{"formula": "Pd3Pb", "sg": "Pm-3m", "observed": "density = 13.32 g/cm³ (synthetic)", "xc": "DFT (r2SCAN)", "ρ_calc [g/cc]": 12.96, "decomposition energy (negative if stable) [meV atom⁻¹]": -64, "atomisation energy per atom [eV/atom]": 4.10, "electronic density of states at the Fermi level N(EF) [per eV per atom]": 0.17}
{"formula": "BaAu", "sg": "Pnma", "xc": "DFT (r2SCAN)", "ρ_calc [g/cc]": 8.29, "decomposition energy (negative if stable) [meV atom⁻¹]": -32, "atomisation energy per atom [eV/atom]": 3.52, "electronic density of states at the Fermi level N(EF) [per eV per atom]": 0.64}
{"formula": "YNbO2(TeO3)2", "sg": "Cmce", "xc": "DFT (r2SCAN)", "ρ_calc [g/cc]": 5.60, "decomposition energy (negative if stable) [meV atom⁻¹]": -15, "atomisation energy per atom [eV/atom]": 5.43}
{"formula": "CuAgBe4", "sg": "F-43m", "xc": "DFT (r2SCAN)", "ρ_calc [g/cc]": 5.84, "atomisation energy per atom [eV/atom]": 3.70, "electronic density of states at the Fermi level N(EF) [per eV per atom]": 0.136}